Simulation summary

| crystal | space group | system | theory | result |
|---|---|---|---|---|
| tetragonal Ni4Sb4Sr3 | I-42m | neutral vacant Ni site (Va_Ni), simulation box of 33 atoms | hybrid DFT (HSE06) | DOS within ~0.4 eV of EF 0.391 states/eV per atom |
| orthorhombic Cd2SSn4Te5 | Cmmm | - | HISS | DOS within ~0.4 eV of EF 0.088 states/eV per atom |
| La6In2CO | Fm-3m | - | OFR2 | DOS within ~0.4 eV of EF 0.555 states/eV per atom |
| NbRhNi4 | F-43m | - | DFT (LDA) | DOS within ~0.4 eV of EF 1.224 states/eV per atom |
| cubic Ba2Ir3O9 | I23 | substitutional Co on the Ir site (Co_Ir), site fraction 1/6 | DFT (r2SCAN) | DOS within ~0.4 eV of EF 0.398 states/eV per atom; spin polarisation of the electronic states near the Fermi level -15.45 %; total magnetic moment per cell 1.999 Bohr magnetons; maximum local spin moment 0.768 Bohr magnetons |
| tetragonal CuGa2V | P4/mmm | - | optB86b-vdW | DOS within ~0.4 eV of EF 0.427 states/eV per atom |
| tetragonal CdMgSSe | P4/mmm | substitutional Ga on the Mg site (Ga_Mg), site fraction 1/8 | DFT (PBEsol) | DOS within ~0.4 eV of EF 0.092 states/eV per atom |
| monoclinic PSi2Te3Y6 | C2/m | - | DFT (PBEsol) | DOS within ~0.4 eV of EF 0.255 states/eV per atom |
| monoclinic N5O2Zr5 | C2/m | neutral C interstitial (C_i), simulation box of 36 atoms | r²SCAN+SOC | DOS within ~0.4 eV of EF 0.087 states/eV per atom |
| hexagonal Ge4Rh6Sm | P-6m2 | - | optPBE-vdW | DOS within ~0.4 eV of EF 0.940 states/eV per atom; spin polarisation of the electronic states near the Fermi level 52.71 % |
| tetragonal CaCu2La2O6 | I4/mmm | - | HSEsol | DOS within ~0.4 eV of EF 0.116 states/eV per atom |
| triclinic MoNb2Se6 | P-1 | neutral Nb antisite on the Mo site (Nb_Mo), simulation box of 36 atoms | rVV10 | DOS within ~0.4 eV of EF 0.407 states/eV per atom |